## amorphous SiO2 with 4.1 Si-CH3 per nm², surface O atom (bonded to 2 Si, and to Hf of the adsorbate; 1.5 Å below the adsorbate-free surface's top heavy atom; one of 2 alike) beside intact adsorbed HfI4, coverage 0.69 per nm²
r²SCAN ΔSCF on r²SCAN+rVV10 geometries results
remark: its lab check passed, but had no case like this; one small patch, and a learned potential made the glass; at best metastable, as a reacted form is lower
O 1s XPS peak position on a binding-energy scale zeroed at the adsorbate-free surface's vacuum level and calibrated with one measured line: 537.79 eV
ΔE_B(O 1s) relative to the substrate line: 0.45 eV
ΔBE_initial(O 1s) vs. substrate peak: 0.80 eV
final-state term of ΔE_B(O 1s) relative to the substrate peak: -0.35 eV